Calculated properties

| formula | symmetry | system | functional | remark | result | observed |
|---|---|---|---|---|---|---|
| SnGe2 | I41/amd | (101) surface, 8.2 Å film, hydrogen-capped | DFT (LDA) | - | calculated band gap 0.15 eV | - |
| Co2Cu4Al | Cm | - | hybrid DFT (HSE06) | - | calculated band gap 0.00 eV | - |
| Cd4ZnSe2Te3 | Imm2 | (010) surface plane, thickness t = 8.8 Å | DFT (r2SCAN) | - | calculated smallest direct gap 1.681 eV | - |
| TiCu2 | P63/mmc | - | PBEsol+DMFT | - | largest lasting moment of a d shell in the paramagnet 0.739 μB; largest instantaneous moment of a d shell 1.793 μB | - |
| Ga3AlP3As | Pmm2 | Se atom occupying a P lattice site (Se_{P}) (site 3 of 6), sublattice concentration 1/12 | r2SCAN+D3(BJ)-ATM | - | calculated widest gap near the Fermi level 1.181 eV; calculated gap between filled and empty levels 0.000 eV | - |
| Mn3Co | P4/mmm | Rh substituting for Co, 1 in 8 | DFT (r2SCAN) | doubtful: the cell may not be fully relaxed | substitution energy -0.18 eV | - |
| 1T-NbTe2 | P-3m1 | Bi atom occupying a Nb lattice site (Bi_{Nb}), x_Bi = 25% | rVV10 | - | density of states within about 0.4 eV of the Fermi level 0.678 states/eV per atom | - |
| Na2AgCl3 | I4/mmm | (110) surface plane, thickness t = 11.1 Å | LAK | - | ionization potential 5.72 eV | - |
| Pb5S4Te | Immm | (001) surface plane, thickness t = 10.6 Å | DFT (r2SCAN) | - | ionization potential 4.42 eV | - |
| NiZnAs | F-43m | Ag atom occupying a Ni lattice site (Ag_{Ni}), sublattice concentration 1/8 | hybrid DFT (HSE06) | doubtful: it includes the strain energy of another functional's geometry | substitution energy 1.22 eV | - |
| SnGe11 | Pmm2 | neutral Ge vacancy (V_{Ge}) (site 2 of 7), supercell size: 24 atoms | DFT (r2SCAN) | - | mean outward shift of the defect site's first shell of neighbours -0.429 Å; largest shift of a host atom 1.405 Å | - |
| Ga8Se5S3 | P3m1 | - | r2SCAN+D3(BJ) | - | lattice constant a 3.690 Å; lattice constant c 31.78 Å | - |
| Ti2PdSi2 | P4/mbm | (100) surface plane, thickness t = 12.4 Å | DFT-PBEsol | - | surface energy 2.31 J/m2 | - |
| Ir2PdNi | R-3m | - | DFT-PBEsol | - | density of states within about 0.2 eV of the Fermi level 1.335 states/eV per atom; mean Fermi velocity 3.668 10⁵ m/s | - |
| HfMnO4 | P2/c | - | CHGNet 0.3.0 (machine-learned potential) | not the ground state | shear modulus (Hill average) 59.77 GPa; Young's modulus (Hill average) 158.0 GPa; Poisson's ratio (Hill average) 0.322; longitudinal speed of sound in a polycrystal 5.500 km/s; transverse speed of sound in a polycrystal 2.820 km/s; elastic Debye temperature 423.4 K | - |
| SrNi2As2O8 | R-3 | neutral O vacancy (V_{O}) (4-fold site), supercell size: 52 atoms | DFT (r2SCAN) | - | net spin moment of the cell 16 μB; largest spin moment on one atom 1.691 μB | - |
| Y3Rh2Sn | - | (101) film, about 10 Å thick (on the ordered crystal's own axes) | DFT-PBEsol | - | density of states within about 0.2 eV of the Fermi level 0.634 states/eV per atom | - |
| Ca2Al3 | Fdd2 | (100) surface plane, thickness t = 5.1 Å | DFT-PBEsol | - | density of states within about 0.2 eV of the Fermi level 0.579 states/eV per atom | - |
| Zn2SiO4 | I-42d | Ge atom occupying a Zn lattice site (Ge_{Zn}), sublattice concentration 1/8 | hybrid DFT (HSE06) | - | calculated widest gap near the Fermi level 3.114 eV; calculated gap between filled and empty levels 3.114 eV | undoped Zn2SiO4 (willemite, R-3): band gap 5.4 eV |
| Rh3CoAl4 | P4/mmm | - | LDA (VWN) | - | magnetic moment 0.00 μB/atom | - |
| In2Ga3AsSb4 | Imm2 | (100) surface plane, thickness t = 6.6 Å | hybrid DFT (HSE06) | doubtful: it includes the strain energy of another functional's geometry | surface energy 0.50 J/m2 | - |
| Ru2Rh3Pt4 | C2/m | (100) surface plane, thickness t = 21.8 Å | r2SCAN+SOC | doubtful: it includes the strain energy of another functional's geometry | surface energy 2.91 J/m2 | - |
| Pt3In | C2/m | neutral Pt vacancy (V_{Pt}) (site 3 of 3), supercell size: 32 atoms | AM05 | - | density of states within about 0.4 eV of the Fermi level 0.613 states/eV per atom | - |
| BaSrIn2Al2Te8 | P422 | - | DFT (r2SCAN) | - | volume 37.0 Å³/atom | - |